Computed values

With DFT-HSE06, we obtain for arsenic on the beryllium site in β-BeO (1/16 substitution) a substitution energy E_sub of 9.72 eV.
Calculations on a neutral missing nickel atom in Ni₂MgCa₂ (P4/mbm) (30-atom cell, μi = μi(pure element)) with r2SCAN+rVV10 yield a defect formation enthalpy ΔHf of 0.11 eV.
With DFT-PBEsol, we obtain for Al₆Co₆VNb₄TaLi₆ (P1) a K0 of 137 GPa.
With HISS, we obtain for Pd₉WMgLi (I4/mmm) a calculated Eg of 0.00 eV.
Calculations on LaY5C3Se3 (Cm) with PET-OMat-S (machine-learned potential) yield a K0 of 91 GPa.
Calculations on neutral gold on the cesium site in Au₂AgCsSe₂ (C2/m) (36-atom cell, μi = μi(pure element)) with MS-PBEl (remark: doubtful: it includes the strain energy of another functional's geometry) yield a defect formation enthalpy ΔHf of 3.68 eV.
With DFT-PBEsol, we obtain for the VMgN₂(112̄0) surface (R3̄m) (thickness t = 7.2 Å) a net magnetic moment μ of 0.02 μB per atom.
Calculations on Ga substituting for Mg (site 4 of 4) in Mg2SeTe (Cm) (1 in 16) with DFT-HSE06 yield a calculated maximum gap around the Fermi energy of 1.560 eV, a calculated gap between the highest occupied and lowest unoccupied levels of 0.487 eV, a total spin magnetic moment of the cell of 1 μB and a largest local magnetic moment (spin contribution) of 0.262 μB.
With DFT-PBEsol, we obtain for Mn₂SrC₂ (I4/mmm) (remark: doubtful: it relaxed to a cell whose proportions differ from the given one's by over 8%) a ΔEf of -0.15 eV/atom.
With TM, we obtain for Ca₂GeS₄ (Fddd) (remark: doubtful: it includes the strain energy of another functional's geometry) a ΔEf of -1.45 eV/atom.
With DFT-r2SCAN, we obtain for the RuLaAsO(100) surface (P4/nmm) (thickness t = 6.1 Å) an avg. NN distance rNN of 2.338 Å, a slab thickness between the outermost nuclei of 4.173 Å and a shortest nearest-neighbor distance of 2.285 Å.
In experiments on Au (Fm-3m), the work function is 5.31 eV (photoelectric). With DFT-HSE06, we obtain for the 2H-Au(112̄0) surface (thickness t = 4.3 Å) (remark: doubtful) a workfunction of 5.16 eV.